Calculated properties

## 4H-carborundum, N_i–O_C center
HSE06 results
remark: O_C–N_i(+1) can rearrange into a lower defect; O_C–N_i can rearrange into a lower defect; N_i can rearrange into a lower defect
binding energy (positive = bound) for Fermi level at the valence band maximum: -0.18 eV
binding energy (positive = bound) for Fermi level in the middle of the gap: 2.47 eV

## wurtzite gallium mononitride [P63mc, hexagonal], V_Ga–Mg_Ga center
HSE06 results
remark: the host may rearrange around Mg_Ga–v_Ga(0); Mg_Ga–v_Ga can rearrange into a lower defect
binding energy (positive = bound) for Mg_Ga[-] + V_Ga[+] ⇌ (Mg_Ga-V_Ga)[0]: 0.52 eV

## wurtzite AlN [P63mc], Si on Al's site next to Zn on Al's site
r²SCAN results
binding energy (positive = bound) for Si_Al[+] + Zn_Al[0] ⇌ (Si_Al-Zn_Al)[+]: 0.19 eV
binding energy (positive = bound) for Si_Al[+] + Zn_Al[-] ⇌ (Si_Al-Zn_Al)[0]: 0.65 eV

## monoclinic indium gallium zinc oxide (InGaZnO4) [P2/m, monoclinic], H_i–Hf_In center, alloy with ordered site occupancy
r²SCAN results
binding energy (positive = bound) for Hf_In[+] + H_i[+] ⇌ (Hf_In-H_i)[2+]: -0.04 eV